Simulation summary

Formula & Space group & Functional & Remark & Bulk modulus [GPa] \\
\hline
lanthanum thallium sulfide (LaTlS2) & R-3m & PET-MAD-S 1.6 (machine-learned potential) & - & 41 \\
barium gallium silicide (Ba2GaSi) & Amm2 & SevenNet-0 (machine-learned potential) & - & 24 \\
Na8SeS3 & Pm-3m & PET-MAD-S 1.6+D3(BJ) (machine-learned potential) & - & 29 \\
Cs2H4AsP & Imm2 & LDA & - & 18 \\
barium copper phosphide (BaCu2P2) & I4/mmm & PBEsol & - & 75 \\
Hg3Ga3Te2SeI3 & P31m & PET-MAD-S 1.6+D3(BJ) (machine-learned potential) & - & 24 \\
strontium ruthenium lead oxide (SrRuPb2O6) & R-3 & PBEsol & - & 89 \\
intermetallic BaCuZnIn & R3m & PBEsol & - & 45 \\
AgGaGeO4 & I-4 & MACE-MPA-0 (machine-learned potential) & - & 56 \\
zinc indium sulfide (Zn5In2S8) & I-4m2 & PET-OMat-S (machine-learned potential) & - & 51 \\
calcium magnesium selenide (Ca2MgSe3) & P-3m1 & r²SCAN & - & 56 \\
LaIn2Al & P4/mmm & HSE12s & - & 58 \\
indium aluminum phosphide (In4AlP5) & R3m & PET-OMAD-S (machine-learned potential) & - & 69 \\
intermetallic BaSr2Zn & P4/mmm & PBEsol & - & 16 \\
barium niobium oxide (BaNb2O6) & C2/m & MACE-MPA-0 (machine-learned potential) & - & 76 \\
intermetallic V5Al & Cmmm & SevenNet-l3i5 (machine-learned potential) & - & 152 \\
Ti2CAs & R3m & PBEsol & - & 177 \\
GeSn3O8 & Pmmm & PBEsol & - & 198 \\
intermetallic CuAlBi & P63mc & PBEsol & - & 67 \\
In4As2PSb & I-4 & PET-OMAD-S+D3(BJ) (machine-learned potential) & - & 57 \\
intermetallic V4WRu & Cmmm & HSE06 & - & 258 \\
intermetallic Cu2Ag3 & Immm & EAM (force field) & - & 118 \\
Na2Ga2OSe3 & C2 & SevenNet-0 (machine-learned potential) & - & 32 \\
MgAg2SiSSe3 & Cm & MACE-MPA-0 (machine-learned potential) & - & 48 \\
Zn3Sb6SeS2 & Cm & rVV10 & doubtful: it relaxed to a cell whose proportions differ from the given one's by over 8% & 33 \\
Ba2GeSe4 & Ama2 & PBEsol & - & 28 \\
TaRu2RhAl2 & P4mm & PET-OMat-S (machine-learned potential) & - & 202 \\
In5PAs2Sb2 & C2/m & PBEsol & - & 64 \\
InPOTeSe2 & P1 & SevenNet-l3i5 (machine-learned potential) & - & 13 \\
intermetallic BaSr2Cu6Ga3 & C2/m & PBEsol & - & 59 \\
intermetallic Pt4AuCu & P4/mmm & EAM (force field) & - & 213 \\
BaTa2As2O11 & R-3m & PBEsol & - & 80 \\